First-principles data

1. zinc-blende Si0.5Ge0.5, F_i^{×}, 32-site supercell, μ_Si at the Si-rich limit: DFT-PBE (remark: doubtful: it includes the strain energy of another functional's geometry) defect formation energy -1.1 eV
2. LaIrSi3 (space group I4mm), Ir_Si^{×} (5-fold site), 25-atom supercell, referenced to the pure elements: DFT-r2SCAN defect formation energy -0.4 eV